ZnTcRe (space group P-3m1)
functional: derived from r2SCAN and from Eliashberg theory (on PBEsol's linear response)
superconducting thermodynamic critical field B_c at T = 0 K: 23 mT